With r²SCAN, we obtain for CaSnO3 [Pnma] a crystal density of 5.55 g/cc, an energy relative to competing phases of -24 meV per atom and a cohesive energy Ec of 5.27 eV atom⁻¹. As measured, it has a density of 5.572 g/cm³ (perovskite type, X-ray cell volume).

With r2SCAN+rVV10, we obtain for P63/mmc BN(0001) on R-3m AgScO2(0001) a work of separation (WoS) of 0.611 J m⁻², a minimum distance across the interface d_min of 2.41 Å and an interface dipole (ID) of -0.623 eV.

With r2SCAN+rVV10, we obtain for Pmmn Cu3Al(100) on P63mc AlN(10-10) (remark: this method failed a lab check: work of separation) a work of separation (WoS) of 2.26 J m⁻².

Calculations on La3CuO6 [No. 10] with r2SCAN+U yield a total magnetic moment per atom of 0.00 Bohr magnetons per atom.

Calculations on a Ca3Ti2O7 (100) (Cmc21)/InGaP2 (001) (P-4m2) [zincblende (100)] stack with r2SCAN+rVV10 yield a work of separation (WoS) of 1.19 J m⁻², a minimum distance across the interface d_min of 1.89 Å and an interface dipole (ID) of -2.47 eV.

Calculations on Ta4Ni4B3 [No. 187] with r²SCAN yield a shear modulus of elasticity of 66 GPa and an E-modulus of 183 GPa.

Calculations on SrF2 (110) (Fm-3m) on top of ZrMo2O8 (001) (C2/c) with r2SCAN+rVV10 with HSE06 band edges yield a valence band offset Ev(film) − Ev(substrate) of -1.13 eV and a conduction band offset Ec(film) − Ec(substrate) of 3.61 eV.

With r²SCAN, we obtain for W2ReC3 [No. 187] (remark: the crystal is unstable) a −ΔE_rxn with solid Ni of 1.29 eV per Ni atom.

Calculations on R3m InSe(0001) on P-3m1 CaMg2As2(0001) with r2SCAN+rVV10 with HSE06 band edges yield a valence band offset Ev(film) − Ev(substrate) of -1.43 eV and a conduction band offset Ec(film) − Ec(substrate) of -2.15 eV.

Calculations on a SrF2 (111) (Fm-3m)/CdS (0001)B (P63mc) stack, fit 3 with r2SCAN+rVV10 yield a work of separation (WoS) of 0.606 J m⁻², a minimum distance across the interface d_min of 2.49 Å and an interface dipole (ID) of -0.611 eV.

Calculations on F-43m GaAs(100) on Pnnm FeP2(101) with r2SCAN+rVV10 yield a work of separation (WoS) of 2.16 J m⁻², a minimum distance across the interface d_min of 2.33 Å and an interface dipole (ID) of 0.642 eV.

Calculations on Re(0001) on TiO2-ended SrTiO3(001) (cubic perovskite structure) with r2SCAN+rVV10 yield an interfacial separation of 1.83 Å.